Calculated properties

r2SCAN-D4/SMD//B3LYP-D4 predicts that the aqueous cleavage of the Si-Ge bond of SiH2(GeH3)-GeH3 (a cluster model of SiGe) by water (2 further explicit waters, in pure water, direct path with no adduct) (remark: this method missed its lab check; the change with temperature is unreliable; rough, as its top isn't a saddle; ωB97M-V's barriers for Ge and SiGe are far above those from measured etch rates) has a log10 of the Eyring rate per bond in s⁻¹ (80 °C, in pure water) of -7.0 and a log10 of the Eyring rate per bond in s⁻¹ (160 °C, in pure water) of -4.7.
rev-vdW-DF2 predicts that H elimination from adsorbed CH3CHCH2 to adsorbed CH2CHCH2 on Si-terminated IrSi(011) (lattice axes b < a < c) carrying 5.1 Cl/nm² (1.57 nm² cell) (remark: not checked against measurements) has a reaction energy (each species adsorbed separately) of -0.14 eV.
DFT (PBEsol) predicts that a random distribution of Ir on the Ru sublattice of elemental ruthenium [P63/mmc, No. 194] (25.0 per 100 lattice sites) has a shortest distance from Ir to the nearest Ir of 2.63 Å, a shortest distance from Ir to the nearest Ru of 2.61 Å and a shortest distance from Ru to the nearest Ru of 2.60 Å.
G0W0@ωB97X-D3(BJ)//ωB97X-D3(BJ) gives gaseous SnCl(NMe2)2 (name: chlorobis(dimethylamido)tin) (remark: not checked against measurements) a binding energy of occupied level 13 (counted from the highest, with levels of like energy grouped) of 13.9 eV, a binding energy of occupied level 14 (counted from the highest, with levels of like energy grouped) of 14.1 eV, a binding energy of occupied level 15 (counted from the highest, with levels of like energy grouped) of 15.2 eV, a binding energy of occupied level 16 (counted from the highest, with levels of like energy grouped) of 15.5 eV, a binding energy of occupied level 17 (counted from the highest, with levels of like energy grouped) of 15.9 eV and a binding energy of occupied level 18 (counted from the highest, with levels of like energy grouped) of 16.7 eV.
LAK on r2SCAN geometries gives an O atom (bonded to 3 In; 2.80 Å from the defect) at interstitial H (charge -1; as a hydroxyl; nearest metals In at 2.6 Å, In at 2.7 Å, In at 2.9 Å, In at 3.2 Å and In at 3.2 Å) in a-In2O3 (remark: such values missed their lab check; a learned potential made the glass; metals trap two of the electrons, and in HSE06 such forms are almost never as stable as charge +1; includes a lasting rearrangement of the glass) a quadrupole coupling C_Q of ¹⁷O of 5.43 MHz.
DFT (PBEsol) predicts that the band of the antisymmetric Hf-O stretch of OH bonded to two Hf (mixed with the symmetric Hf-O stretch of OH bonded to two Hf; bend of OH bonded to two Hf; 4 modes per cell) on HfO2(001) (monoclinic, hydroxylated, 7.6 bridging OH/nm²) (1.1 nm² cell) (remark: such values missed their lab check in r2SCAN+rVV10; less sure, as it couples to atoms that were held) has a harmonic wavenumber (intensity-weighted mean) of 505 cm-1.
r2SCAN meta-GGA predicts that the H-Ta pair (H_i–Ta_Hf) in hafnium zirconate [Pc, No. 7] (polar orthorhombic phase, Hf and Zr in alternate (001) planes, charge -1, C1 symmetry, atom: the defect's H, with 1 Ta, 1 Zr, 3 O and 1 Hf as neighbours) has an on-site force constant (stiffest axis, with all other atoms held) of 10.1 eV/Å², an on-site force constant (middle axis, with all other atoms held) of 7.62 eV/Å², an on-site force constant (softest axis, with all other atoms held) of 3.47 eV/Å² and a harmonic zero-point energy with H less that with D of 73 meV.
LAK on r2SCAN geometries predicts that a Ga atom (bonded to 4 O; to 5 O without the defect; 2.51 Å from the defect) at an O vacancy with one H 2.8 Å away (charge -1; as H on metal; the missing O was bonded to 3 Ga; the metals nearest to the vacant site are Ga at 1.5 Å, Ga at 1.6 Å, Ga at 2.5 Å, Zn at 3.3 Å and Zn at 3.7 Å) in amorphous gallium zinc oxide with an atomic Ga:Zn ratio of 1:2 (remark: such values missed their lab check; a learned potential made the glass; metals trap two of the electrons, and in HSE06 such forms are almost never as stable as charge +1) has a quadrupole coupling C_Q of ⁷¹Ga of -20.9 MHz.
LAK with a full core hole on r2SCAN geometries gives an O atom (neighbours Ga at 1.83 Å (which has 4 O), Ga at 1.85 Å (4 O), In at 2.24 Å (5 O); 2.34 Å from the defect) at an O vacancy (charge +2; the missing O was bonded to 2 Ga and 1 Zn; nearest metals Ga at 2.1 Å, Ga at 2.4 Å, Ga at 2.8 Å, Ga at 3.0 Å and Zn at 3.2 Å) in a-In–Ga–Zn–O with cation ratio In:Ga:Zn = 1:4:1 (remark: such values missed their lab check; a learned potential made the glass) a shift of the onset of the O K-edge absorption (relative to the same atom without the defect) of 0.32 eV and a shift of the centroid of the O K-edge absorption (relative to the same atom without the defect) of -0.30 eV.
r2SCAN with HSE06 band edges gives Ru on Si's site in HfSiO4 [I41/amd] (remark: a charge may not be stable; a further charge may be stable; the carriers may be the host's own) a highest stable charge of 3 e.
RPBE ΔSCF on r2SCAN+rVV10 geometries gives an N atom (in NH; bonded to H, and to 3 Rh of the surface) of the adsorbed product of the step NH2* → NH* + H* (earlier: NH2 is adsorbed alone) on pristine rhodium (111) substrate (coverage 1.01 per nm²) (remark: not checked against measurements; the product may have lower forms) a core-level N 1s binding-energy shift (relative to N bonded to 3 H in gaseous NH3, after adding the adsorbate-free surface's work function) of -2.86 eV.
DFT (PBEsol) predicts that the Pd_4 cluster on the clean wurtzite ZnO(10-10) surface (unreacted with the surface) (remark: the same calculation in r2SCAN+rVV10 missed its lab check; the flat form isn't level) has an energy of the heaped or upright form less the flat-lying form of -0.18 eV.
PBEsol on HSE06 geometries gives a Pd dopant on a Si site (Pd_Si) in 4H-carborundum (4H polytype, charge +1, spin 1/2, on the hexagonal site of Si, about C3v symmetry, nucleus: C with 3 Si at 1.88 to 1.90 Å and 1 Pd at 2.02 Å, 3.38 Å from the atom with the most spin, mean of 3 alike) an isotropic ¹³C hyperfine coupling a of 2.61 MHz, an axial ¹³C hyperfine coupling b (A∥ = a + 2b) of 5.01 MHz and a net spin on the atom (in its Voronoi cell) of 0.052 electrons.
ωB97M-V//ωB97X-D3(BJ) predicts that the gas-phase conversion of Sn(CH3)4 to Sn(CH3)3Cl via protonolysis by HCl with release of CH4 has a Eckart tunneling factor at the highest transition state (100 °C) of 2.1, a Eckart tunneling factor at the highest transition state (200 °C) of 1.6, a Eckart tunneling factor at the highest transition state (300 °C) of 1.3 and a Eckart tunneling factor at the highest transition state (400 °C) of 1.2.
r2SCAN on HSE06 geometries gives the Ge-Al pair (Ge_La–Al_La) in hexagonal lanthanum(III) oxide [P-3m1, No. 164] (charge 0, spin 1/2, about C1 symmetry, nucleus: O with 1 Ge at 1.80 Å and 3 La at 2.55 to 2.71 Å, 1.8 Å from the atom with the most spin, mean of 2 alike) (remark: this charge is never the stable one; in a test radical the isotropic part was over 25% off the all-electron value) an isotropic ¹⁷O hyperfine coupling a of -45.1 MHz and an axial ¹⁷O hyperfine coupling b (A∥ = a + 2b) of -17.3 MHz.
RPBE-D3//r2SCAN+rVV10 gives the H2O2/Cu2O(111) adsorption system with a bare substrate (coverage 0.81 per nm², intact) (remark: at best metastable, as a reacted form is lower in r2SCAN+rVV10) an adsorption energy (negative if bound) of -1.07 eV.
PBE0-D3(BJ)/SMD//B3LYP-D4 gives the aqueous oxidation of the Si-P bond of Si(OH)3-PH2 (a cluster model of phosphorus-doped silicon) by peracetic acid (3 further explicit waters, etchant at 1 mol/L, multistep oxidation) (remark: this method missed its lab check; the change with temperature is unreliable; B3LYP-D4 and ωB97M-V disagree, so the saddle may be misplaced) a log10 of the Eyring rate per bond in s⁻¹ (80 °C, 1 mol/L of etchant) of 1.3.
HISS gives the O-Al pair (O_i–Al_Ga) in indium gallium zinc oxide [P2/m, No. 10] (with its cations ordered, net spin 1 μB at charge +1 and 0 μB at charge 0) a mass-weighted displacement ΔQ between the charge states (+1/0) of 3.16 amu^½ Å and a largest displacement of an atom between the charge states (+1/0) of 0.14 Å.
RPBE//rev-vdW-DF2 gives SiH2I adsorbed on (111)-oriented, Ni/Si-terminated NiSi after prior adsorption of 1.7 CH2CHCH2 per nm² (1.16 nm² cell) (remark: the same calculation in rev-vdW-DF2 missed its lab check on clean surfaces) a formation energy (against SiH4(g), HI(g) and H2(g)) of -1.10 eV and a change in adsorption energy from the clean surface (positive if weaker) of 0.06 eV.
PBEsol ΔSCF on r2SCAN+rVV10 geometries predicts that a surface F atom (bonded to Zr of the adsorbate; 0.7 Å above the adsorbate-free surface's top heavy atom) beside reacted ZrCp(NMe2)3 (split into C9H17FN2Zr (with F from the slab, with no bond to the surface) and C2H6N (on Si)) on (101)-oriented α-cristobalite SiO2 with 4.9 × 10¹⁴ surface F atoms/cm² (coverage 0.61 per nm²) (remark: its lab check passed, but had no case like this; other products may be lower) has a core-level F 1s binding energy (from the vacuum level of the adsorbate-free surface, calibrated to one measured line) of 689.75 eV.
HSE06+rVV10 on r2SCAN+rVV10 geometries gives one In atom on substrate-free monolayer 1H-WSe2 with an isolated O_Se point defect in the top Se sublayer (remark: the same calculation in r2SCAN+rVV10 missed its lab check) an energy relative to an adatom on the pristine sheet (at its deepest site) of -0.44 eV.
r2SCAN+rVV10 predicts that pristine rutile SnO2(110) after adsorption of 2.3 HF/nm² (1.29 nm² cell) (remark: from a provisional projection; sensitive to the slab's thickness) has a mean H-O ICOHP (added H bonded to 1 O) of -9.19 eV and a mean H-O bond order ICOBI (added H bonded to 1 O) of 0.75.
optB88-vdW//rev-vdW-DF2 predicts that the reaction TaCp2* + H* → Ta(Cp)* + CpH* on Si-terminated TaSi2(10-12) (remark: the same calculation in rev-vdW-DF2 missed its lab check; the saddle is only one stage's, and another may be higher; the barrier may be far too high, as the path may not begin at the reactant's lowest pose; DFT didn't follow the whole path) has an activation barrier from the separately adsorbed reactants of 1.03 eV.
r2SCAN meta-GGA predicts that the O-Ti pair (O_i–Ti_Zr) in monoclinic zirconium oxide (in its lowest form at each charge) (remark: not checked against measurements) has a relaxation volume (charge 0) of 4.4 Å³, a slope of the formation energy with tensile biaxial strain in the (001) plane (charge 0) of 138 meV/% and a slope of the formation energy with tensile strain under uniaxial stress along [100] (charge 0) of -38 meV/%.
r2SCAN meta-GGA gives WSi2 [I4/mmm] (C11b structure, in tension along [111], other stresses relaxed) (remark: past the first instability in r2SCAN) a transverse strain (perpendicular to the load and to [1-10], at 12.5% tensile strain) of -1.2 %, a transverse strain (perpendicular to the load and to [1-10], at 15% tensile strain) of -1.4 %, a transverse strain (perpendicular to the load and to [1-10], at 17.5% tensile strain) of -1.7 %, a transverse strain (perpendicular to the load and to [1-10], at 18.1% tensile strain) of -1.8 %, a transverse strain (perpendicular to the load and to [1-10], at 18.8% tensile strain) of -1.9 % and a transverse strain (perpendicular to the load and to [1-10], at 19.4% tensile strain) of -2.0 %.
LAK on r2SCAN geometries gives a Ga atom (bonded to 4 O at 1.82 to 1.88 Å) (the lower in coupling of 2 such) in amorphous gallium zinc oxide with an atomic Ga:Zn ratio of 5:1 (defect-free, quenched sample 3) (remark: such values missed their lab check; a learned potential made the glass) a quadrupole coupling C_Q of ⁷¹Ga of -20.5 MHz.
r2SCAN+rVV10 gives a short-circuited Ru(0001)/HfO2(111)/Ru(0001) capacitor with a polar Pca2_1 film (6 cation planes thick, hcp Ru strained to fit the film, abrupt single-domain model, polarization counted from cubic fluorite, with 1/2 O removed and 1/2 F added for each outermost cation at its top interface) (remark: not checked against measurements; such voltages were far off in lab checks, mostly with the wrong sign) a built-in voltage (top electron barrier minus bottom, at zero displacement field) of -0.16 V.
r2SCAN meta-GGA predicts that an In vacancy near the interface of pseudomorphic In0.5Ga0.5As on InP(001) (6.7 Å into the InP from interface 1, at a site bonded to 4 P, Fermi level at the VBM of In0.5Ga0.5As, against tetragonal In) (remark: one site in one model; the defect moves or rebonds away from this site; not converged with the cell's size; not checked against measurements) has a formation energy (charge -1) of 4.40 eV.
r2SCAN+rVV10//rev-vdW-DF2 predicts that the reaction Mo(PF3)* → Mo* + PF3* on Si-terminated Mo5Si3(110) (remark: the same calculation in rev-vdW-DF2 missed its lab check; a ligand is bound by another atom than usual) has an activation barrier from the adsorbed reactant of 1.28 eV.
HSE06 hybrid DFT predicts that interstitial Au in GaAl7N8 [Cm] (an ordered alloy) (remark: a lower state may be missing; a further charge may be stable; this method missed its lab check) has a highest stable charge of 1 e and a lowest stable charge of -1 e.
optB88-vdW//rev-vdW-DF2 predicts that decomposition of adsorbed CoH(PF3) to adsorbed CoH and adsorbed PF3 on Co/Si-terminated CoSi2(110) (remark: the same calculation in rev-vdW-DF2 missed its lab check) has an activation barrier from the adsorbed reactant of 0.46 eV.
LDA on r2SCAN+rVV10 geometries predicts that a free-standing (001) film of 6 cation layers cut from antipolar orthorhombic (Pbca) ZrO2 (indexed on a 10.1 × 5.3 × 5.1 Å cell, bare, doped with 1 Si for Zr per 53 Å² cell, dopants in the second cation layer) (remark: not checked against measurements) has a solution energy (taking up α-cristobalite and giving off monoclinic ZrO2) of 0.749 eV per Si and a change on doping in the vacuum-level step (face near the dopants minus far face) of 0.90 eV.